r2SCAN+rVV10 predicts that the ligand transfer F* + AlCl(CH3)2 → CH3* + AlFCl(CH3), which hands CH3 to a top Hf atom (originally bonded to 5 F and 3 O; already with 2 CH3 in place of as many F) on fluorine-terminated m-HfO$_2$($\bar{1}$11) with a F surface density of 18.3 nm⁻² (1.31 nm² cell) (remark: the starting surface has a lower form; the surface is metastable, as it has a lower form) has a r(C-Hf) at the TS, bond formed of 2.26 angstrom, a r(Al-F) at the TS, bond formed of 1.76 angstrom, an interatomic Al-C distance in the activated complex (bond cleaved by the reaction) of 2.42 angstrom and a lower limit of the imaginary vibrational frequency at the transition state of 44 1/cm.